DFT results

compound & space group & method & result \\
\hline
orthorhombic CaAg2Bi2 & Cmcm & r2SCAN+rVV10 & shear modulus 18.5 GPa; Young's modulus E 49.4 GPa; Poisson's ratio ν 0.33; ρ 8.98 g cm⁻³; hydrostatic bulk modulus 48.3 GPa; Ranganathan–Ostoja-Starzewski anisotropy index 0.36 \\
rhombohedral Rb2SrMnI6 & R-3 & r2SCAN+U+rVV10 & cell volume per atom 42.8 Å3/atom \\
LaMnNi3Al & P-6m2 & DFT (r2SCAN) & 3d orbital population per Ni atom (occupied states) 8.9; centroid of the occupied Ni 3d PDOS (E_F = 0) -2.00 eV; 3p orbital population per Al atom (occupied states) 2.5; centroid of the occupied Al 3p PDOS (E_F = 0) -3.19 eV \\
monoclinic La2CoSnO6 & P21/c & r2SCAN+U shifted to the HSE06 gap & refractive index extrapolated to infinite wavelength 2.06; optical permittivity ε_opt 4.25; index of refraction at 589 nm 2.10; double refraction at long wavelengths 0.024; Δn(589 nm) 0.025; ν_d 36 \\
rhombohedral CaVO2 & R-3m & r2SCAN+U & shear modulus 97.7 GPa; Young's modulus E 240 GPa; Poisson's ratio ν 0.23; ρ 4.40 g cm⁻³; hydrostatic bulk modulus 148 GPa; Ranganathan–Ostoja-Starzewski anisotropy index 0.37 \\
tetragonal V3Fe & P4/mmm & DFT (r2SCAN) & main component V_zz of the EFG tensor at Fe -3.19 ×10²¹ V/m²; Fe-site field-gradient asymmetry parameter 0.00 \\
tetragonal Zr5Ga & P4/mmm & DFT (r2SCAN) & electron count per formula unit in the interstitial region 0.06 \\
triclinic Sr2Ru3O10 & P-1 & hybrid DFT (HSE06) & computed E_g 1.20 eV \\